Simulation summary

At the PBEsol on rescaled r2SCAN geometries level, O trapped at a vacancy of B in TiB2 (space group P6/mmm) (remark: not checked against measurements) shows a common logarithm of the vacancy content per matrix atom that puts half of the O in O–vacancy complexes at 100 °C of -46.2, a common logarithm of the vacancy content per matrix atom that puts half of the O in O–vacancy complexes at 400 °C of -25.9 and a common logarithm of the vacancy content per matrix atom that puts half of the O in O–vacancy complexes at 800 °C of -16.6.